| crystal | symmetry | system | functional | result | expt. |
|---|---|---|---|---|---|
| TaW5Li4 | Cmmm | - | r2SCAN | theoretical E$_{g}$ 0.0 eV | - |
| CdHg$_{3}$Zn$_{4}$S$_{8}$ | P3m1 | - | PET-OMat-S+D3(BJ) (machine-learned potential) | lowest Γ-point phonon frequency excluding acoustic modes (imaginary reported as negative) 17.50 cm-1; directionally averaged lattice thermal conductivity κ$_{L}$ at 300 K 1.128 W/m·K; 300 K lattice thermal conductivity (LTC) transverse to the c axis 1.463 W/m·K; c-axis phonon thermal conductivity κ$_{ph}$ at T = 300 K 0.457 W/m·K; direction-averaged lattice contribution to the thermal conductivity at 300 K with every element isotopically pure 1.149 W/m·K | - |
| zinc blende BeO | - | 4 GPa | r2SCAN | directionally averaged lattice thermal conductivity κ$_{L}$ at 300 K 460.8 W/m·K; direction-averaged lattice contribution to the thermal conductivity at 300 K with every element isotopically pure 474.1 W/m·K | BeO (P63mc) at ambient pressure: thermal conductivity = 270 W/(m K) (ceramic, 298 to 573 K) |
| Cd6Te5Se | P31m | - | PBEsol | V/N 33 Å3/atom | - |